First-principles data

## reaction Ti(CH3)2Cp2* → Ti(CH3)Cp2* + CH3* on Si-terminated C54-TiSi2(111) precovered with 17.6 Ti per nm², 1.82 nm² surface supercell
harmonic transition-state theory on RPBE//rev-vdW-DF2 results
remark: the program warned about an electronic state; it may split as it lands; a lower path, on which other bonds change too, may exist; only an estimate, as no saddle converged; may be too fast, as any rise to the separated fragments isn't counted
log10(kf/s⁻¹) at 200 °C: 10.9
log10(kf/s⁻¹) at 300 °C: 11.6
log10(kf/s⁻¹) at 400 °C: 12.0

## elementary step Mo(N(CH3)2)4(ads) → Mo(N(CH3)2)3(ads) + N(CH3)2(ads) on an Mo(321) surface precovered by 13.2 O per nm², 1.67 nm² surface supercell
harmonic transition-state theory on r²SCAN+rVV10//rev-vdW-DF2 results
remark: the same calculation in rev-vdW-DF2 missed its lab check on clean surfaces' barriers; the layer has a lower arrangement that the search missed
log10(kf/s⁻¹) at 200 °C: 12.2
log10(kf/s⁻¹) at 300 °C: 12.3
log10(kf/s⁻¹) at 400 °C: 12.4
common logarithm of the reaction probability per surface collision from the gas phase at 300 °C, layer blocking not included: 0.0

## reaction Rh(cod)(Cp)* + O* → Rh(Cp)* + cyclo[CH(O)CH2CH2CHCHCH2CH2CH]* on Rh(211) precovered with 7.9 O per nm², 1.78 nm² cell, cod: 1,5-cyclooctadiene
harmonic transition-state theory on r²SCAN+rVV10//rev-vdW-DF2 results
remark: the same calculation in rev-vdW-DF2 missed its lab check on clean surfaces' barriers; the surface itself rearranges; the layer rearranges into a higher form than its reference, and a lower one may exist; an adsorbate's ring lies on the surface, and has nearly left its metal; the barrier may be too high, as the path starts above the reactants' lowest state; the barrier may be too low, as DFT didn't follow the whole path; DFT didn't follow the whole path; the slab's lower magnetic state isn't used; may be too fast, as any rise to the separated fragments isn't counted
log10 of the forward reaction rate per site in s⁻¹ at unit coverages and 200 °C: -8.8
log10 of the forward reaction rate per site in s⁻¹ at unit coverages and 300 °C: -4.8
log10 of the forward reaction rate per site in s⁻¹ at unit coverages and 400 °C: -1.9

## HCOOH* → HCOO* + H* on Ru(0001) precovered with 4.9 C2H5/nm², 1.02 nm² surface supercell
harmonic transition-state theory on optB88-vdW//rev-vdW-DF2 results
remark: the same calculation in rev-vdW-DF2 missed its lab check on clean surfaces' barriers; the layer has a lower arrangement that the search missed; the search may have missed a lower arrangement of the layer
log10(kf/s⁻¹) at 200 °C: 11.4
log10(kf/s⁻¹) at 300 °C: 11.7
log10(kf/s⁻¹) at 400 °C: 11.9
lg(k_rev/s⁻¹) at 300 °C, site-normalised, unit coverages: 0.5

## Langmuir–Hinshelwood step acac(a) + N2H4(a) → Hacac(a) + NH2NH(a) over Ir(100), Hacac: acetylacetone (enol), acac: acetylacetonate
harmonic transition-state theory on r²SCAN+rVV10//rev-vdW-DF2 results
remark: the same calculation in rev-vdW-DF2 missed its lab check on barriers; the barrier may be too low, as DFT didn't follow the whole path
log10 of the forward reaction rate per site in s⁻¹ at unit coverages and 200 °C: 4.2
log10 of the forward reaction rate per site in s⁻¹ at unit coverages and 300 °C: 5.8
log10 of the forward reaction rate per site in s⁻¹ at unit coverages and 400 °C: 7.0
lg(k_rev/s⁻¹) at 300 °C, site-normalised, unit coverages: 3.8

## reaction Al(CH3CH(CH2)CH3)(Cp)* → Al(Cp)* + CH3CH(CH2)CH3* on Al/Cu-terminated θ-CuAl2(101)
harmonic transition-state theory on rev-vdW-DF2 results
remark: this method missed its lab check on barriers
log10(kf/s⁻¹) at 200 °C: 5.7
log10(kf/s⁻¹) at 300 °C: 6.9
log10(kf/s⁻¹) at 400 °C: 7.7
lg(k_rev/s⁻¹) at 300 °C, site-normalised, unit coverages: 4.8

## elementary step Zr(CH3)Cl3* → ZrCl3* + CH3* on the Al-terminated D0₂₃-ZrAl3(110) slab
harmonic transition-state theory on r²SCAN+rVV10//rev-vdW-DF2 results
remark: the same calculation in rev-vdW-DF2 missed its lab check on barriers; the saddle has no imaginary mode on a rigid slab
log10(kf/s⁻¹) at 200 °C: 6.6
log10(kf/s⁻¹) at 300 °C: 7.9
log10(kf/s⁻¹) at 400 °C: 8.9
lg(k_rev/s⁻¹) at 300 °C, site-normalised, unit coverages: 11.8